Computed values

Cu2Al3 (space group P-3m1), Cl at a vacancy of Cu near Cu on Al's site, replacing one 1a Al atom by PBEsol + defect scattering theory (remark: not checked against measurements) → average residual resistivity per at.% over crystal directions, dilute limit 31.6 μΩ cm per at.%